With mBEEF, we obtain for IrSnPb (P4/mmm) (2/2 superlattice) a near-Fermi-level density of states (DOS, window half-width ≈ 0.4 eV) of 0.420 states/eV per atom.
Calculations on BaSr₂CaIr₄ (Pm) (1/1 superlattice) with r²SCAN yield a near-Fermi-level density of states (DOS, window half-width ≈ 0.4 eV) of 0.505 states/eV per atom.